Simulation summary

crystal & theory & result \\
\hline
cobalt Σ5(310) tilt boundary with tantalum as a segregated impurity & VASP (PBEsol) & boundary energy 0.438 J/m²; segregation energy -1.17 eV per solute; embrittling potency -0.903 eV per solute; segregation energy of the least bound solute -1.17 eV \\
Al Σ11(113) grain boundary co-doped with Co and Pt & PBE & boundary energy -0.249 J/m²; work of separation 1.84 J/m²; segregation energy of the least bound solute -0.555 eV; boundary expansion 0.592 Å \\